{"compound": "gaseous BaO", "system": "name: barium monoxide", "method": "B2GP-PLYP-D3(BJ)//ωB97X-D3(BJ)", "remark": "not checked against measurements", "vertical ionization energy [eV]": 6.94, "adiabatic ionization energy [eV]": 6.70, "vertical electron affinity [eV]": 0.33, "adiabatic electron affinity [eV]": 0.40, "anion vertical detachment energy [eV]": 0.37}
{"compound": "a-HfO2-coated a-InGaZnO4", "system": "model's 3 O atoms bonded to two In and two Zn in the amorphous InGaZnO4 in a stack", "method": "PBEsol on HSE06 geometries", "remark": "atoms' shifts narrowly missed their lab check; one small model of the interface", "mean initial-state O 1s binding-energy shift (relative to the mean line inside the amorphous InGaZnO4) [eV]": -0.12, "lowest initial-state O 1s binding-energy shift (relative to the mean line inside the amorphous InGaZnO4) [eV]": -0.26, "highest initial-state O 1s binding-energy shift (relative to the mean line inside the amorphous InGaZnO4) [eV]": -0.02}
{"compound": "amorphous 1:3:2 indium-gallium-zinc oxide", "system": "O atom (bonded to 2 Ga and 1 Zn; 3.50 Å from the defect) at interstitial H (charge +1; as a hydroxyl; nearest metals Ga at 2.4 Å, Zn at 2.5 Å, Zn at 2.8 Å, Zn at 2.9 Å and Zn at 2.9 Å)", "method": "r²SCAN", "remark": "not checked against measurements; a learned potential made the glass; without the cell's charged background, about 0.2 eV higher per unit of positive charge; with the core hole its sign may differ", "initial-state O 1s binding-energy shift (relative to its element's mean in the defect-free film) [eV]": -0.18, "initial-state O 1s binding-energy shift (relative to the same atom without the defect) [eV]": -0.01}
{"compound": "SiMe2Cl2 adsorbed on amorphous Al2O3 with 7.2 OH per nm²", "system": "intact molecule, surface coverage 0.90 nm^-2", "method": "r2SCAN+rVV10", "remark": "not checked against measurements; one small patch, and a learned potential made the glass; the surface is metastable, as it has a lower form; at best metastable, as a reacted form is lower in r2SCAN+rVV10", "adsorption energy (negative if bound) [eV]": -0.70}
{"compound": "the product complex of the gas-phase ligand exchange ZnCl2 + Al(CH3)3 → Zn(CH3)Cl + Al(CH3)2Cl", "system": "singlet", "method": "ωB97X-D3(BJ)", "Zn-Cl distance (bond that the reaction breaks) [Å]": 2.32, "Zn-Cl Mayer bond order (bond that the reaction breaks)": 0.56, "Al-C distance (bond that the reaction breaks) [Å]": 5.15, "Al-C Mayer bond order (bond that the reaction breaks)": 0.00, "Zn-C distance (bond that the reaction forms) [Å]": 1.95, "Zn-C Mayer bond order (bond that the reaction forms)": 1.10}
{"compound": "fcc-Al(100) + 1 F adatom/cell", "system": "simulation cell covering 128 Å² of surface", "method": "PBEsol + Boltzmann transport", "remark": "the same calculation in r2SCAN missed its lab check", "diffuseness 1 - p of electron scattering (share of drift momentum lost, 0 if specular)": 0.160, "added resistivity times thickness per surface of a thick film [μΩ cm nm]": 1.69, "diffuse-scattering cross-section per defect [Å²]": 11.4, "rise in resistivity times thickness over the clean surface's, scaled to one defect per nm² [μΩ cm nm]": 1.20}
{"compound": "single gas-phase pair of neutral He and Sr atoms", "system": "lowest potential curve found, separated-atom asymptote set to zero", "method": "scalar-relativistic CCSD(T)", "remark": "not checked against measurements", "interaction energy (0.07 Å apart) [eV]": 9116.5, "interaction energy (0.1 Å apart) [eV]": 5342.4, "interaction energy (0.125 Å apart) [eV]": 3714.1, "interaction energy (0.15 Å apart) [eV]": 2695.6, "interaction energy (0.2 Å apart) [eV]": 1556.3, "interaction energy (0.25 Å apart) [eV]": 992.7}
{"compound": "rhombohedral barium titanium oxide", "system": "Cl interstitial defect", "method": "r2SCAN with HSE06 band edges", "remark": "a lower state may be missing; the guest may have taken a host atom's site; the host's gap is unsure; the carriers probably lie mostly on the host's atoms", "transition level above valence band (+1/-1) [eV]": 2.70, "transition level below conduction band (+1/-1) [eV]": 1.26}
{"compound": "gallium-doped Si3Ge (P-4m2) containing 3.8×10²⁰ cm⁻³ of substitutional Ga_Si (1.04% of that sublattice)", "system": "ordered alloy, periodic array of neutral dopants, site beside 2 Si and 2 Ge, at the undoped r2SCAN lattice, site symmetry mm2, no spin-orbit coupling", "method": "TASK on r2SCAN geometries", "remark": "not checked against measurements; another form is close in energy, and other methods may prefer it", "number of free holes per dopant": 1}
{"compound": "F⁻-induced Ge–Sn bond scission in the GeSn model cluster GeF3-SnH3 in water", "system": "3 extra explicit H2O, [etchant] = 1 M, associative pathway", "method": "ωB97M-V/C-PCM//B3LYP-D4", "remark": "this method missed its lab check", "Gibbs energy of the reactant complex relative to the separated reactants (25 °C) [kJ/mol]": 44.4, "Gibbs energy of the first intermediate relative to the separated reactants (adduct, 25 °C) [kJ/mol]": -18.8, "Gibbs energy of the second transition state relative to the separated reactants (Ge-O forms, 25 °C) [kJ/mol]": -12.6, "Gibbs energy of the second intermediate relative to the separated reactants (adduct, 25 °C) [kJ/mol]": -13.7, "Gibbs energy of the third transition state relative to the separated reactants (Ge-Sn breaks, 25 °C) [kJ/mol]": 84.2, "Gibbs energy of the third intermediate relative to the separated reactants (with the bond broken and a new group on the center, 25 °C) [kJ/mol]": 73.9}
{"compound": "phosphosilicate glass (PSG) with P:Si = 1:8 (Si32P4O74 model)", "system": "one HCl molecule, transition-state structure in a ring of 9 Si, 1 P and 10 O atoms at the bottleneck of a single cell, with a closest contact of 2.14 Å (H–O), centered 2.23 Å from the nearest atom in the unperturbed amorphous network", "method": "r2SCAN+rVV10", "remark": "the glass is a bond-switching model; for the intact gas, which may also react with the glass", "harmonic wavenumber of the guest with the glass held still (highest mode) [cm-1]": 2870, "harmonic wavenumber of the guest with the glass held still (2nd highest mode) [cm-1]": 580, "harmonic wavenumber of the guest with the glass held still (3rd highest mode) [cm-1]": 380, "harmonic wavenumber of the guest with the glass held still (4th highest mode) [cm-1]": 250, "harmonic wavenumber of the guest with the glass held still (5th highest mode) [cm-1]": 180}
{"compound": "amorphous InGaZnO4", "system": "Ga atom (bonded to 4 O; 2.95 Å from the defect) at an O vacancy (charge 0; the missing O was bonded to 3 In and 1 Zn; nearest metals In at 1.3 Å, In at 2.1 Å, Zn at 2.2 Å, In at 2.9 Å and Ga at 3.0 Å)", "method": "r²SCAN", "remark": "such values missed their lab check; a learned potential made the glass", "quadrupole coupling C_Q of ⁷¹Ga [MHz]": -13.9, "field-gradient asymmetry η": 0.38}
{"compound": "bare (111)-oriented rhodium surface", "system": "C atom (in C2CoNO3; bonded to O and Co, and to Rh of the surface; one of 2 alike) of reacted Co(CO)3(NO) (split into C2CoNO3 (on Rh) and CO (on Rh)), surface coverage 1.01 nm⁻²", "method": "r2SCAN ΔSCF on r2SCAN+rVV10 geometries", "remark": "its lab check passed, but had no case like this; other products may be lower", "core-level C 1s binding energy (from the Fermi level, calibrated to one measured line) [eV]": 285.57}
{"compound": "Ag–Br bond in gas-phase AgBr", "method": "PBE0-D3(BJ)//ωB97X-D3(BJ)", "remark": "not checked against measurements; includes a large, rough spin-orbit shift", "bond dissociation energy at 0 K [eV]": 2.76}
{"compound": "cubic strontium titanium oxide", "space_group": "No. 221", "system": "Si interstitial defect, chemical potentials referenced to the elemental phases", "method": "HSE06", "remark": "a lower state may be missing; not checked against measurements", "formation energy with Fermi level in mid gap [eV]": -2.11, "most stable charge with Fermi level in mid gap [e]": 4, "formation energy with Fermi level at valence band top (charge +4) [eV]": -8.77}
{"compound": "Ru single atom on pristine 1H-phase MoSe2 monolayer, free-standing", "method": "r2SCAN+rVV10", "remark": "this method missed its lab check", "energy relative to the free atom (at the transition state for passing through) [eV]": -1.23, "energy relative to bulk Ru (at the transition state for passing through) [eV]": 5.44}
{"compound": "BN (boron nitride)", "space_group": "No. 216", "system": "complex of a C substitutional on B and a H interstitial defect, most stable geometry for each charge state", "method": "HSE06", "remark": "not checked against measurements", "transition level above the valence band top at a hydrostatic volume change of -1.5% (+1/0) [eV]": 2.650, "transition level above the valence band top at a hydrostatic volume change of +1.5% (+1/0) [eV]": 2.605, "transition level above the valence band top at -2% biaxial strain in the (001) plane in the most favourable orientation (+1/0) [eV]": 2.557, "transition level above the valence band top at +2% biaxial strain in the (001) plane in the most favourable orientation (+1/0) [eV]": 2.388, "transition level above the valence band top at -1% strain under uniaxial stress along [110] in the most favourable orientation (+1/0) [eV]": 2.558, "transition level above the valence band top at +1% strain under uniaxial stress along [110] in the most favourable orientation (+1/0) [eV]": 2.538}
{"compound": "vacancy-compensated Zn-doped zinc-blende AlN (6.25% of cation sites substituted, 2.08% of N sites vacant)", "system": "zero external stress, random alloy modelled by one Al45Zn3N47 SQS", "method": "HSE06 on r2SCAN+rVV10 geometries", "remark": "not checked against measurements", "energy relative to the wurtzite phase [meV per formula unit]": 33.4}
{"compound": "OH-terminated SiO2(101) (α-cristobalite, single silanols, 4.9 OH nm⁻²)", "system": "etch step (*O)2(*S)SiF + HCl(g) → (*O)2SiClF + *SH (HCl breaking the Si-S back bond; S in place of one of the site's O neighbours), 1.63 nm² surface cell", "method": "HSE06-D3(BJ)//r2SCAN+rVV10", "computed gap of the thin slab with its surface states (before the step) [eV]": 6.44, "highest occupied level of the slab (before the step, relative to vacuum) [eV]": -7.87, "lowest unoccupied level of the slab (before the step, relative to vacuum) [eV]": -1.43, "computed gap of the thin slab with its surface states (at the transition state) [eV]": 5.42, "computed gap of the thin slab with its surface states (with the products adsorbed) [eV]": 6.33}
{"compound": "rutile titania", "space_group": "No. 136", "system": "Cu interstitial defect", "method": "HSE06", "remark": "a lower state may be missing; this method missed its lab check on levels", "emission width at 300 K (electron capture at charge +3) [eV]": 0.66}
{"compound": "a-Al2O3-coated a-In3GaZn2O8", "system": "In atom (bonded to 6 O at 2.11 to 2.31 Å; 1.1 Å into the amorphous In3GaZn2O8 from the interface) in a stack", "method": "HSE06 ΔSCF", "remark": "atoms' shifts narrowly missed their lab check; one small model of the interface", "core-level In 3d binding-energy shift (relative to the mean line inside the amorphous In3GaZn2O8) [eV]": 0.26}
{"compound": "SiGe (space group F-43m) doped with 7.3×10²⁰ cm⁻³ Tl occupying 3.12% of the Si sublattice", "system": "chemically ordered alloy, periodic neutral impurities, r2SCAN lattice of the undoped host", "method": "r²SCAN", "remark": "not checked against measurements", "mean linear lattice strain if the cell were freed [%]": 0.334, "linear lattice strain per dopant density [Å³]": 4.57, "computed change in the band gap from the dopants' lattice strain alone [eV]": 0.015}
{"compound": "adsorbed SiH4 on a fluorinated monoclinic HfO2 (-111) surface carrying 18.3 F atoms per nm²", "system": "intact molecule, surface coverage 0.76 nm^-2", "method": "r2SCAN+rVV10", "remark": "the surface is metastable, as it has a lower form", "shortest bond from adsorbate H to surface Hf [Å]": 2.41, "largest change in Si-H bond length on adsorption [Å]": 0.017}
{"compound": "the reaction SiCl3N(C(CH3)(NCH3))(CH3)* → Me-amd* + SiCl3* on Si-terminated IrSi(011) (axes b < a < c)", "system": "Me-amd: N,N'-dimethylacetamidinate", "method": "optB88-vdW//rev-vdW-DF2", "remark": "the same calculation in rev-vdW-DF2 missed its lab check; a lower, chelated state may have been missed; only an estimate, as no saddle converged", "activation barrier from the adsorbed reactant [eV]": 0.61}
{"compound": "amorphous 3:1:2 indium-gallium-zinc oxide", "system": "Zn atom (neighbours O at 1.93, 1.99, 2.02 and 2.10 Å; H at 1.90 Å; nearest metal Zn at 2.89 Å; 1.9 Å from the defect) at interstitial H (charge 0; as H on metal; nearest metals Zn at 1.7 Å, Zn at 1.9 Å, In at 2.7 Å, Ga at 3.1 Å and In at 3.3 Å)", "method": "HSE06 on r2SCAN geometries", "remark": "a learned potential made the glass; the structure isn't a minimum in HSE06; this form is never the stable one in HSE06", "net s spin on the atom (in its PAW sphere) [electrons]": -0.009, "net p spin on the atom (in its PAW sphere) [electrons]": 0.001, "net d spin on the atom (in its PAW sphere) [electrons]": 0.033}
{"compound": "CH3-terminated Si(111) (one CH3 per top-layer Si)", "system": "etch step (*Si)3Si(CH3) + HF(g) → (*Si)2SiF(CH3) + *SiH (HF breaking the Si-Si back bond), 1.15 nm² surface cell", "method": "RPBE//r2SCAN+rVV10", "remark": "not checked against measurements", "adsorption energy before reaction (negative if bound) [eV]": -0.01, "reaction energy (from the separated reactants to the product) [eV]": 0.78}
{"compound": "gaseous PtCl⁺", "system": "triplet, cation of: platinum monochloride", "method": "ωB97X-D3(BJ)", "Pt-Cl distance [Å]": 2.130}
{"compound": "reactant complex (RC) for PtCl2(CO)2 + (CH3)3CNH2 → Pt((CH3)3CNH)Cl(CO)2 + HCl (protolysis, gas phase)", "system": "total electron spin 0", "method": "ωB97X-D3(BJ)", "entropy at 298 K and 1 bar relative to the separated reactants [J/(mol K)]": -162.4, "total Hirshfeld charge on the first reactant's atoms [e]": -0.04}
{"compound": "tetragonal P42/nmc Hf0.5Zr0.5O2 with Gd substituting 6.25% of the cation sites and F substituting 3.12% of the anion sites", "system": "zero external stress, random alloy modelled by one Hf15Zr15Gd2O62F2 SQS", "method": "LDA", "remark": "not checked against measurements", "shortest edge of the pseudocubic cell [Å]": 5.042, "middle edge of the pseudocubic cell [Å]": 5.055, "longest edge of the pseudocubic cell [Å]": 5.123}
{"compound": "aqueous reaction of water with the GeO2 model cluster GeCl2(OH)-OGeH3 that breaks the Ge–O bond", "system": "3 additional explicit water molecules, pure water, associative mechanism", "method": "ωB97M-V/C-PCM//B3LYP-D4", "remark": "this method missed its lab check", "Gibbs energy of the fourth transition state relative to the separated reactants (Ge-O breaks, 25 °C) [kJ/mol]": 24.7, "Gibbs energy of the product complex relative to the separated reactants (25 °C) [kJ/mol]": 17.9}
{"compound": "H_i near the SiO2/Si0.75Ge0.25(110) interface, Si0.75Ge0.25 strained to Si", "system": "0.6 Å into the Si0.75Ge0.25 from interface 2, bonded to 1 O at charge +1, bonded to 1 Si at charge -1, Fermi level at the VBM of Si0.75Ge0.25, against H2 molecules", "method": "r²SCAN", "remark": "one site in one model; its depth differs with its charge; not checked against measurements", "formation energy (charge +1) [eV]": 0.93}
{"compound": "the gas-phase reaction AuMe(thf) → AuMe + THF", "system": "thf: tetrahydrofuran", "method": "a collision-limit estimate on CCSD(T)//PBE0-D3(BJ)", "remark": "not checked against measurements", "log10 of an upper bound on the high-pressure rate constant in s⁻¹ (200 °C)": 8.0, "log10 of an upper bound on the high-pressure rate constant in s⁻¹ (300 °C)": 9.7, "log10 of an upper bound on the high-pressure rate constant in s⁻¹ (400 °C)": 10.8}